Be-doped, O-deficient tetragonal ZrO2 (P42/nmc) with Be on 3.12% of cation sites and compensating vacancies on 1.56% of O sites, Zr31BeO63 SQS supercell, one configuration, matched to the polar phase's (111) plane at -2% biaxial strain, own lowest-energy orientation by r2SCAN+rVV10 (remark: not checked against measurements) -> smallest pseudocubic lattice constant 5.066 Å, intermediate-length cell edge in the pseudocubic setting 5.067 Å, maximum pseudocubic lattice parameter 5.203 Å
amorphous InGaZnO4, O atom (bonded to 1 In and 2 Ga; 3.03 Å from the defect) at an O vacancy holding one H (charge -1; as H on metal; the missing O was bonded to 3 In and 1 Ga; nearest metals In at 1.6 Å, In at 1.8 Å, In at 2.2 Å, Zn at 3.5 Å and Ga at 3.6 Å) by r2SCAN meta-GGA (remark: such values missed their lab check; a learned potential made the glass; metals trap two of the electrons, and in HSE06 such forms are almost never as stable as charge +1) -> oxygen-17 quadrupolar coupling C_Q 6.15 MHz, quadrupolar asymmetry parameter ηQ 0.34
reaction of adsorbed MoO(NH3) to form adsorbed Mo(NH2)(OH) at the molybdenum/nitrogen-terminated (001) face of beta-phase Mo2N by harmonic transition-state theory on RPBE//rev-vdW-DF2 -> log₁₀ of the forward rate constant kf (s⁻¹) at 200 °C 1.3, log₁₀ of the forward rate constant kf (s⁻¹) at 300 °C 3.3, log₁₀ of the forward rate constant kf (s⁻¹) at 400 °C 4.7
the reaction Al(C2H5)2* + TiCl4* → Al(C2H5)2Cl* + TiCl3* on Al-terminated Al3Ti(110) by r2SCAN+rVV10//rev-vdW-DF2 (remark: this method puts whole depositions too far uphill; may include the slab's own magnetism) -> ΔE_rxn (species adsorbed separately) 0.31 eV
monoclinic zirconium(IV) oxide, N in an interstitial position (N_i), energetically preferred configuration in each charge state by HSE06 hybrid DFT (remark: not checked against measurements) -> relaxation volume in charge state -1 with the Fermi level at the valence band maximum 4.7 Å^3, relaxation volume ΔV_rel of the -1 charge state, Fermi energy at the conduction band edge 5.3 Å^3, ∂E^f/∂ε_biax, (001) plane, tensile ε > 0, q = -1, EF = VBM -99 meV/%, strain derivative of the defect formation energy under uniaxial tension along [100], charge state -1, Fermi level at the VBM -52 meV/%
a-In-Zn-O (cation ratio In:Zn = 2:1), O atom (bonded to 2 In and 2 Zn; to 2 In and 1 Zn without the defect; 3.77 Å from the defect) at interstitial H (charge +1; as a hydroxyl; nearest metals Zn at 2.7 Å, In at 2.7 Å, In at 2.9 Å, Zn at 3.0 Å and In at 3.2 Å) by r2SCAN meta-GGA (remark: not checked against measurements; a learned potential made the glass; without the cell's charged background, about 0.2 eV higher per unit of positive charge; with the core hole its sign may differ) -> initial-state oxygen 1s core-electron binding energy minus its mean value in the film without defects -0.45 eV, initial-state contribution to the O 1s binding energy shift, referenced to the same atom with no defect present 0.00 eV
alpha-quartz silicon(IV) oxide, Au diffusing interstitially, path: the lowest for long-range travel along one line, charge +1 by r2SCAN meta-GGA (remark: a rival form or path lies close; not checked against measurements) -> migration barrier at a hydrostatic volumetric strain of -1.5% 0.247 eV, migration barrier at a hydrostatic volumetric strain of +1.5% 0.207 eV, migration energy at -2% biaxial strain in the (001) plane 0.285 eV, migration energy at +2% biaxial strain in the (001) plane 0.175 eV, activation energy for migration in the most favorable orientation, uniaxially stressed along [100] to -1% strain 0.215 eV, activation energy for migration in the most favorable orientation, uniaxially stressed along [100] to +1% strain 0.188 eV
AlSb (aluminium antimonide) [#216], Al-site Sn (Sn_Al), chemical potentials referenced to the elemental phases by rev-vdW-DF2 with HSE06 band edges (remark: not checked against measurements) -> defect formation energy at mid-gap 0.91 eV, ground-state defect charge for EF − EV = Eg/2 1 e
a free-standing (111) film of 5 cation layers cut from polar orthorhombic (Pca21) HfO2, polar axis c, with 1 HCl taken up on each face per 45 Å² cell by r2SCAN+rVV10 (remark: not checked against measurements) -> vertical distance from cation layer 1 to cation layer 2, counted from the surface with positive bound charge 2.958 Å, vertical distance from cation layer 2 to cation layer 3, counted from the surface with positive bound charge 2.959 Å, vertical distance from cation layer 3 to cation layer 4, counted from the surface with positive bound charge 2.970 Å, vertical distance from cation layer 4 to cation layer 5, counted from the surface with positive bound charge 2.951 Å
the gas-phase reaction [Ba(NMe2)2]2 → 2 Ba(NMe2)2 by ωB97M-V//PBE0-D3(BJ) (remark: not checked against measurements) -> heat of dissociation at 298 K 227.3 kJ/mol, reaction Gibbs energy, ΔrG, at T = 298 K and p = 1 bar 168 kJ/mol, reaction Gibbs energy, ΔrG, at T = 500 K and p = 1 bar 129 kJ/mol, reaction Gibbs energy, ΔrG, at T = 700 K and p = 1 bar 91 kJ/mol
CH3(ads) on TiSi2(021) (C49 structure, Si termination, a < c < b) by optB88-vdW//rev-vdW-DF2 (remark: the same calculation in rev-vdW-DF2 missed its lab check on binding energies) -> ΔG_ads (harmonic approximation, 200 °C, 10 Pa) -1.38 eV, ΔG_ads (harmonic approximation, 300 °C, 10 Pa) -1.13 eV, ΔG_ads (harmonic approximation, 400 °C, 10 Pa) -0.89 eV
Pt(111) with 3.7 F per nm² on its terrace, etch step *PtF3 + *F → PtF4(g) (the Pt is an adatom, and takes F from the terrace), 1.07 nm² cell by rev-vdW-DF2//r2SCAN+rVV10 (remark: not checked against measurements) -> energy change of the surface reaction up to the adsorbed products, without desorption 0.03 eV, reaction energy to the adsorbed product in its most stable configuration found -0.21 eV
zinc-blende ZnSe [#216], Zn-site P (P_Zn) by HSE06 hybrid DFT -> 0–0 transition energy for hole capture starting from charge state 0 1.54 eV, relaxation energy for hole capture in charge state 0 0.90 eV, mean energy of the phonons coupled to hole capture by a centre of charge 0 12 meV, Huang–Rhys factor (lower bound) for hole capture in the 0 charge state 74.5, classical activation energy for non-radiative capture of a hole by the defect with charge 0 0.11 eV, photoluminescence peak energy for radiative recombination of a valence-band hole with the defect in charge state 0 0.64 eV
near-interface Si dangling bond with three C back-bonds at SiO2/4H-SiC(11-20), 0.8 Å into the 4H-SiC from interface 1, total charge 0, reaction: Si• + H2 → Si-H + H by RPBE (remark: one path at one site in one model; the same calculation in HSE06 missed its lab check) -> barrier for the forward reaction 0.78 eV
CoF2/Co(0001) adsorption system by detailed balance with unit sticking on RPBE//rev-vdW-DF2 (remark: the same calculation in rev-vdW-DF2 missed its lab check on binding energies) -> log10 of the desorption rate constant in s⁻¹ at 200 °C -0.6, log10 of the desorption rate constant in s⁻¹ at 300 °C 2.4, log10 of the desorption rate constant in s⁻¹ at 400 °C 4.5
amorphous In-Ga-Zn oxide (In:Ga:Zn = 1:3:2), Ga atom (bonded to 4 O; 3.58 Å from the defect) at interstitial H (charge -1; as H on metal; nearest metals In at 1.8 Å, Zn at 2.2 Å, Zn at 2.9 Å, Zn at 2.9 Å and Ga at 3.1 Å) by r2SCAN meta-GGA (remark: such values missed their lab check; a learned potential made the glass; usually not the lowest form at this charge; includes a lasting rearrangement of the glass) -> C_Q (e²qQ/h) of ⁷¹Ga 21.9 MHz, quadrupolar asymmetry parameter ηQ 0.19
reaction HCl* → Cl* + H* on Al/Ni-terminated NiAl(110) precovered with 8.5 O per nm², A = 0.94 nm² by harmonic transition-state theory on r2SCAN+rVV10//rev-vdW-DF2 (remark: the same calculation in rev-vdW-DF2 missed its lab check on clean surfaces' barriers; the surface itself rearranges; the layer rearranges into a higher form than its reference, and a lower one may exist; the barrier may be too high, as the path starts above the reactants' lowest state) -> log10 of the backward rate constant in site⁻¹ s⁻¹ at 300 °C and unit coverages 1.7
gas-phase dissociative ionization e⁻ + MnMe(CO) → Mn(CO)⁺ + CH3 + 2 e⁻ by ωB97M-V//ωB97X-D3(BJ) (remark: not checked against measurements; a structure keeps a stray imaginary mode) -> thermodynamic threshold (T = 0 K) 9.04 eV
LaNi [Cmcm], r2SCAN structure, axes a < c < b by HSE06 hybrid DFT -> ballistic conductance per unit area across the (111) plane 0.674 ×10¹⁵ S/m²
silicon substituted for nickel at the (101) twin boundary in MnP-structured NiSi, segregant areal density 0.99 nm^-2 by r2SCAN meta-GGA (remark: a lower structure may exist) -> nearest-neighbor Si-Ni distance (shortest) 2.28 Å, nearest-neighbor Si-Si distance (shortest) 2.52 Å, QTAIM (Bader) atomic charge of the Si solute 0.20 e, normal expansion relative to the clean grain boundary 0.04 Å
a-Ga-Zn-O (cation ratio Ga:Zn = 1:1), Zn atom (bonded to 5 O; 3.95 Å from the defect) at an O vacancy (charge 0; the missing O was bonded to 1 Ga and 3 Zn; nearest metals Zn at 1.5 Å, Ga at 1.7 Å, Zn at 1.8 Å, Zn at 2.5 Å and Ga at 3.3 Å) by r2SCAN meta-GGA (remark: not checked against measurements; a learned potential made the glass; with the core hole its sign may differ) -> initial-state zinc 1s core-electron binding energy minus its mean value in the film without defects -0.62 eV, initial-state contribution to the Zn 1s binding energy shift, referenced to the same atom with no defect present 0.00 eV
reaction Ir(EtCp)(cod)* → Ir(EtCp)* + cod* on Al/Ir-terminated IrAl(110), cod: 1,5-cyclooctadiene by r2SCAN+rVV10//rev-vdW-DF2 (remark: this method puts whole depositions too far uphill) -> ΔE_rxn (species adsorbed separately) -2.14 eV
clean Si(111)-2×2 with adatoms, reaction NH3(g) → NH2* + H* (dissociative adsorption; NH2 goes to the Si adatom and H to the Si rest atom) at an adatom and the nearest rest atom (bare Si and bare Si), simulation cell of area 1.54 nm² by RPBE//r2SCAN+rVV10 (remark: r2SCAN+rVV10 missed its lab check on barriers; a spin crossing wasn't calculated; the surface has already gained unpaired spins) -> forward barrier from the adsorbed state 0.57 eV
Al substituting for Si at the coincidence interface of C54 TiSi2(001) with Si-terminated 3C-SiC(111), substituting for Si 3.3 Å from the interface plane, one solute atom per 0.59 nm², matched at 3:7 surface cells, rotated by 10.7°, SiC strained by 1.6% and 1%, with a the shortest axis and c the longest by r2SCAN meta-GGA (remark: not checked against measurements; an idealized interface, with no sites tried inside the SiC) -> solute segregation energy, referenced to a substitutional site in bulk TiSi2 (negative values favour segregation) -0.48 eV